First-principles data

Ir(111) (clean surface), Si atom (in a molecule with no bond to the surface; bonded to 3 Cl and Si; one of 2 alike) of intact adsorbed Si2Cl6, adsorbed at a surface density of 0.98 × 10¹⁴ per cm² by r²SCAN ΔSCF on r²SCAN+rVV10 geometries (remark: not checked against measurements; at best metastable, as a reacted form is lower) => initial-state term of ΔEB(Si 2p3/2) relative to Si bonded to 3 Cl and Si in gaseous Si2Cl6 (adsorbate-free work function φ added to the surface EB) 0.57 eV
NH2 adsorbed on Ru(10-15) precovered with 1.8 PhEt per nm², 1.69 nm² cell, PhEt: ethylbenzene by RPBE//rev-vdW-DF2 (remark: the same calculation in rev-vdW-DF2 missed its lab check on clean surfaces; the clean surface's cell may differ in width) => adsorption energy relative to that on the clean surface (positive = destabilized) 0.24 eV
SnSSe on ZrS2 with the S plane at the interface (S-Sn-Se upward), sliding from AbC AcB to AbC BaC stacking, anion positions in capital letters, lowest plane first, strained to remove the lattice mismatch by LDA (remark: not checked against measurements) => peak interlayer shear stress out of AbC AcB stacking 434 MPa
amorphous In-Ga-Zn oxide (In:Ga:Zn = 2:3:1), O atom (neighbours Zn at 1.92 Å (which has 4 O), Ga at 1.95 Å (4 O), In at 2.19 Å (5 O), In at 2.46 Å (6 O); 2.85 Å from the defect) at an O vacancy (charge 0; the missing O was bonded to 1 In and 2 Ga; nearest metals Ga at 1.6 Å, In at 1.7 Å, Ga at 2.2 Å, Zn at 2.9 Å and In at 3.1 Å) by LAK with a full core hole on r²SCAN geometries (remark: such values missed their lab check; a learned potential made the glass) => E_onset(with defect) − E_onset(without defect) for the same atom's O K-edge absorption -0.10 eV, O K-edge absorption centroid shift relative to the same atom without the defect 0.08 eV
amorphous In-Ga-O with In:Ga = 1:1, In atom (neighbours O at 2.08, 2.16, 2.17, 2.17, 2.32 and 2.32 Å; nearest metal Ga at 3.02 Å; 3.78 Å from the defect) at interstitial H (charge +1; as a hydroxyl; nearest metals In at 2.4 Å, Ga at 2.4 Å, Ga at 2.5 Å, In at 2.6 Å and In at 3.8 Å) by LAK ΔSCF on r²SCAN geometries (remark: not checked against measurements; a learned potential made the glass; without the cell's charged background, about 0.2 eV higher per unit of positive charge) => ΔBE(In 3d) relative to the In mean in the defect-free film 0.19 eV
polar orthorhombic (Pca21) ZrO2 with Y on 6.25% of the cation sites and V on 6.25% of the cation sites, stress-free, one quasi-random Zr28Y2V2O64 cell, uniform polarization reversal through the tetragonal structure by r²SCAN+rVV10 => cell volume per cation at the saddle point 34.31 Å3, calculated bandgap energy (at the transition state) 2.4 eV
C (space group Fd-3m), Ga on C's site, charge 0, spin 1/2, about C3v symmetry by r²SCAN on HSE06 geometries => sum of C atomic spin populations 0.93 electrons, sum of Ga atomic spin populations 0.07 electrons
amorphous In-Ga-O with In:Ga = 1:5, Ga atom (with a share of the trapped electrons; neighbours O at 1.90, 1.92 and 1.98 Å; nearest metal Ga at 2.54 Å; 2.54 Å from the defect) at interstitial H (charge -1; as a hydroxyl; nearest metals Ga at 2.4 Å, Ga at 2.5 Å, Ga at 2.5 Å, Ga at 2.7 Å and Ga at 2.8 Å) by LAK ΔSCF on r²SCAN geometries (remark: not checked against measurements; a learned potential made the glass; metals trap two of the electrons, and in HSE06 such forms are almost never as stable as charge +1; without the cell's charged background, about 0.2 eV higher per unit of positive charge) => ΔBE(Ga 2p) relative to the Ga mean in the defect-free film -0.36 eV
isolated slab with 6 metal-atom layers built from bulk P42/nmc ZrO2 in the (001) orientation, hkl in the 3.6 × 3.6 × 5.2 Å cell setting, 1 HF/26 Å² adsorbed on each face by HSE06 on r²SCAN+rVV10 geometries (remark: not checked against measurements; the film left that phase as it relaxed, and what it became depends on the search; the bare film is only metastable) => adsorption energy per HF relative to the bare film (negative if favorable) -2.153 eV
clean, dimerized Si0.5Ge0.5(100) with p(2x2) dimer buckling, surface Si atom (bonded to 2 Si and Ge, and to N of the adsorbate; 0.6 Å below the adsorbate-free surface's top heavy atom) beside intact adsorbed Hf(NMe2)4, adsorbed at a surface density of 0.82 × 10¹⁴ per cm² by r²SCAN ΔSCF on r²SCAN+rVV10 geometries (remark: its lab check passed, but had no case like this; one random arrangement of the alloy; a bond of the surface opens) => Si 2p3/2 BE (vs. E_vac of the adsorbate-free surface, one-point calibration to experiment) 104.67 eV, Si 2p3/2 binding energy shift relative to the substrate peak 0.46 eV, initial-state contribution to the Si 2p3/2 core-level shift relative to the substrate peak 0.28 eV, core-hole screening contribution to the Si 2p3/2 BE shift relative to the substrate signal 0.18 eV
O-deficient site (V_O) with added F close to the a-Al2O3/a-SiO2 interface, 0.5 Å deep in a-Al2O3, measured from interface 2 by r2SCAN (remark: one site in one model; shallow levels aren't counted) => q(EF = E_VBM), a-Al2O3 1 e, stable charge state with the Fermi level at the conduction band minimum of a-Al2O3 -1 e
fluorinated In2O3(111) surface of the bixbyite phase at a F coverage of 3.4 nm⁻², ligand transfer F* + Al(C2H5)3 → C2H5* + AlF(C2H5)2, which hands C2H5 to a top In atom (originally bonded to 3 O and 3 F), surface area of 1.78 nm² per cell by HSE06-D3(BJ)//r²SCAN+rVV10 (remark: not checked against measurements) => energy change of reaction, separated reactants to products after desorption -0.30 eV, ΔE_rxn (separated reactants → adsorbed products, before desorption) -2.88 eV, energy change on desorption of the gaseous product 2.58 eV
alpha-aluminium oxide, vanadium dopant on an Al site, charge 0, spin 1, about C3 symmetry, nucleus: O with 3 Al at 1.84 to 1.97 Å and 1 V at 1.95 Å, 1.95 Å from the atom with the most spin, mean of 3 alike by HSE06 => ¹⁷O HFC principal value Aii (lowest in magnitude) 0.77 MHz, ¹⁷O HFC principal value Aii (second largest in magnitude) 3.52 MHz, ¹⁷O HFC principal value Aii (greatest in magnitude) 5.72 MHz, core contribution to the ¹⁷O Fermi contact term 0.67 MHz
diamond cubic elemental silicon (space group Fd-3m), pair made of Se at a substitutional site and the F interstitial, most stable configuration of each charge state by DD-r²SCAN => minimum eigenvalue of the elastic dipole tensor P(q = +1), electron chemical potential at the VBM (positive for a defect that expands the host) 4.5 eV, middle of the three eigenvalues of the elastic dipole P, charge state q = +1, Fermi level pinned at the VBM, P > 0 for expansion 4.5 eV, largest eigenvalue of the defect force-dipole tensor at charge +1, with the Fermi level at the valence band edge (positive when the defect expands the lattice) 22.2 eV
Al(111) (clean surface), Cl atom (bonded to Ta; Cl-Ta 2.37 Å) of intact adsorbed TaCl5, adsorbed at a surface density of 0.91 × 10¹⁴ per cm² by r²SCAN+rVV10 => height above the topmost non-hydrogen atom of the adsorbate-free surface 4.8 angstrom
amorphous In-Zn-O with In:Zn = 1:5, O atom (bonded to 3 In and 1 Zn; 2.44 Å from the defect) at an O vacancy (charge +2; the missing O was bonded to 2 In and 2 Zn; nearest metals Zn at 2.3 Å, Zn at 2.4 Å, In at 2.4 Å, In at 2.7 Å and Zn at 2.9 Å) by HSE06 on r²SCAN geometries (remark: such values missed their lab check; a learned potential made the glass) => ¹⁷O quadrupole coupling constant (C_Q) -2.77 MHz
amorphous InGaZnO_x (In/Ga/Zn molar ratio 1/3/6), In atom (neighbours O at 2.01, 2.03, 2.07 and 2.11 Å; nearest metal Zn at 2.96 Å), melt-quench model no. 7, without defects by r2SCAN (remark: not checked against measurements; a learned potential made the glass) => initial-state contribution to the In 1s binding energy shift from the average over In atoms in the defect-free film 0.32 eV
disilicon dinitride oxide, recoil event initiated on the silicon sublattice, sinoite structure (c < b < a), 3 N and 1 O neighbours, 200-atom cell, 0 K, knock-on about 3° from [010], 31° from a bonded-neighbour direction, line of flight 0.9 Å from the N atom 1.5 Å ahead by r²SCAN molecular dynamics => maximum excursion d_max of the primary knock-on atom (PKA) following a recoil of 11.9 eV 1.05 angstrom, maximum excursion d_max of the primary knock-on atom (PKA) following a recoil of 17.2 eV 1.64 angstrom, maximum excursion d_max of the primary knock-on atom (PKA) following a recoil of 20.6 eV 1.91 angstrom, maximum excursion d_max of the primary knock-on atom (PKA) following a recoil of 24.8 eV 2.22 angstrom, maximum excursion d_max of the primary knock-on atom (PKA) following a recoil of 29.7 eV 2.73 angstrom, maximum excursion d_max of the primary knock-on atom (PKA) following a recoil of 35.7 eV 3.45 angstrom
an O vacancy with added S near the interface of amorphous HfO2 on amorphous InGa3Zn2O8, 0.2 Å into the amorphous HfO2 from interface 1 by HISS (remark: one site in one model; the glass itself may hold the carrier; the passivant doesn't stay bonded at the defect; the defect moves or rebonds away from this site; includes a wider rearrangement of the stack; an unsure charge correction; the same calculation in HSE06 missed its lab check) => trap energy ET − EV for the +6/+4 transition, with respect to the a-InGa3Zn2O8 valence band 3.22 eV
amorphous Ga-Zn oxide (Ga:Zn = 1:2), O atom (bonded to 2 Ga and 2 Zn; to 1 Ga and 3 Zn without the defect; 3.55 Å from the defect) at an O vacancy (charge 0; the missing O was bonded to 2 Ga and 1 Zn; nearest metals Zn at 1.5 Å, Ga at 1.9 Å, Ga at 2.4 Å, Ga at 2.9 Å and Zn at 3.2 Å) by r2SCAN (remark: such values missed their lab check; a learned potential made the glass; includes a lasting rearrangement of the glass) => ¹⁷O quadrupole coupling constant (C_Q) 2.70 MHz, quadrupolar asymmetry 0.24
C interstitial near the Al2O3/4H-SiC(0001) interface, 4.0 Å into the amorphous Al2O3 from interface 2, the C face, (000-1), of 4H-SiC against Al2O3, bonded to 1 Al + 2 O at charge +2, bonded to 5 Al at charge -4 by HSE06 (remark: one site in one model; includes a wider rearrangement of the stack; the defect moves or rebonds away from this site; not converged with the cell's size; its depth differs with its charge; this method missed its lab check) => effective Hubbard correlation energy U of the defect at charge -3 0.47 eV
rhombohedral perovskite lanthanum aluminum oxide, pair made of a Sr dopant on a La site and the H interstitial, most stable configuration of each charge state by DD-r²SCAN (remark: rough, as the host's stress is far from linear; the pair may not be bound; not checked against measurements) => minimum eigenvalue of the elastic dipole tensor P(q = -2), electron chemical potential at the VBM (positive for a defect that expands the host) -1.4 eV, middle of the three eigenvalues of the elastic dipole P, charge state q = -2, Fermi level pinned at the VBM, P > 0 for expansion 13.0 eV, largest eigenvalue of the defect force-dipole tensor at charge -2, with the Fermi level at the valence band edge (positive when the defect expands the lattice) 15.6 eV
β-gallia (space group C2/m), pair made of a C dopant on an O site and a Sn dopant on a Ga site, most stable configuration of each charge state by r2SCAN (remark: not checked against measurements) => relaxation volume of the defect with charge -1, electron chemical potential at the VBM 16.6 Å3, defect relaxation volume in charge state -1 at EF = E_CBM 9.4 Å3, strain derivative of the defect formation energy, dE_f/dε, for biaxial tension in the (001) plane, q = -1, EF at the VBM -284 meV/%, dE^f/dε under [100] uniaxial tension, charge state -1, EF = EV -82 meV/%
hexagonal gallium(III) nitride, pair made of a Ca dopant on a Ga site and a Mn dopant on a Ga site, charge +1, spin 1, about Cs symmetry, nucleus: Mn with 4 N at 1.73 to 1.83 Å, part of the defect and with the most spin by r²SCAN on HSE06 geometries (remark: not checked against measurements) => ⁵⁵Mn quadrupole coupling constant CQ 16.7 MHz
Hf0.5Zr0.5O2:Ho (Pca2₁, 6.25% cation-site substitution, 1.56% of O sites vacant for charge balance), 0 GPa, one Hf15Zr15Ho2O63 quasirandom supercell, spatially uniform +P to −P switching, tetragonal pathway by PBEsol (remark: not checked against measurements) => polarization reversal barrier 44.1 meV per formula unit, energy difference between the reversed and initial states at fixed dopant positions 14.7 meV per formula unit, Ps = ΔP/2 along the c axis 49.5 μC/cm2
amorphous InGaZnO_x (In/Ga/Zn molar ratio 3/2/1), O atom (neighbours Ga at 1.83 Å (which has 3 O), Ga at 1.88 Å (4 O), Zn at 2.01 Å (4 O); 1.74 Å from the defect) at an O vacancy (charge 0; the missing O was bonded to 1 In, 1 Ga and 1 Zn; nearest metals Zn at 2.1 Å, In at 2.3 Å, Ga at 2.5 Å, Ga at 2.6 Å and Zn at 3.2 Å) by HSE06 on r²SCAN geometries (remark: such values missed their lab check; a learned potential made the glass) => ¹⁷O quadrupole coupling constant (C_Q) 4.69 MHz, quadrupolar asymmetry 0.38
Ge dangling bond (backed by two Si and one Ge) with added OH near the interface of SiO2 on relaxed Si0.75Ge0.25(001), depth in Si0.75Ge0.25 = 0.9 Å, relative to interface 1 by HSE06 (remark: one site in one model; the passivant also bonds to other atoms; its rebonding leaves an atom further out short of a bond) => total spin magnetisation in charge state +1 1 Bohr magnetons, maximum on-site spin moment from Hirshfeld partitioning, on Ge, charge state +1 0.52 Bohr magnetons
SiO2-covered Si(110), added F atom (bonded to 1 Si at 1.57 Å; 4.8 Å into the amorphous SiO2 from the interface) at a Si dangling bond (backed by three O) with added F (charge 0; 4.6 Å into the amorphous SiO2 from the interface) in a stack by r²SCAN ΔSCF on HSE06 geometries (remark: atoms' shifts narrowly missed their lab check; one small model of the interface) => F 1s peak position in binding energy (zero at the Si VBM, one-point experimental calibration) 686.44 eV
protonolysis reaction Rh(CH3O)Cl2(g) + CH3OH(g) → Rh(CH3O)2Cl(g) + HCl(g) by ωB97M-V//ωB97X-D3(BJ) (remark: this method missed its lab check on transition metals' reaction enthalpies) => enthalpy of reaction at 298 K 27.1 kJ mol⁻¹, Gibbs free energy of the products relative to the reactants at 100 °C and 1 bar 37.0 kJ mol⁻¹, Gibbs free energy of the products relative to the reactants at 200 °C and 1 bar 39.6 kJ mol⁻¹, Gibbs free energy of the products relative to the reactants at 300 °C and 1 bar 42.0 kJ mol⁻¹, Gibbs free energy of the products relative to the reactants at 400 °C and 1 bar 44.3 kJ mol⁻¹
Al(CH3)2Cl* → Al(CH3)Cl* + CH3* on the (110) face of CoAl, Al/Co-terminated, with 6.6 Cl nm⁻² preadsorbed, in-plane cell area 0.91 nm² by optB88-vdW//rev-vdW-DF2 (remark: the same calculation in rev-vdW-DF2 missed its lab check on clean surfaces' barriers; an adsorbed state may be short-lived; the program warned about an electronic state; the layer rearranges into a higher form than its reference, and a lower one may exist) => activation energy from the adsorbed reactant 0.27 eV
clean monoclinic HfO2(001) surface, Cl atom (bonded to Cl, and to Hf of the surface) of intact adsorbed Cl2, adsorbed at a surface density of 0.95 × 10¹⁴ per cm² by r²SCAN ΔSCF on r²SCAN+rVV10 geometries (remark: its lab check passed, but had no case like this; the surface is metastable, as it has a lower form; partly dissociated, with a bond stretched by over 18%; at best metastable, as a reacted form is lower; a bond of the surface opens) => Cl 2p3/2 BE (vs. E_vac of the adsorbate-free surface, one-point calibration to experiment) 204.24 eV
amorphous InGaZnO_x (In/Ga/Zn molar ratio 10/1/1), O atom (bonded to 3 In; 2.85 Å from the defect) at an O vacancy (charge +2; the missing O was bonded to 3 In and 1 Ga; nearest metals Ga at 2.0 Å, In at 2.3 Å, In at 2.4 Å, In at 2.9 Å and In at 3.5 Å) by r2SCAN (remark: such values missed their lab check; a learned potential made the glass; includes a lasting rearrangement of the glass) => ¹⁷O quadrupole coupling constant (C_Q) 5.55 MHz, quadrupolar asymmetry 0.46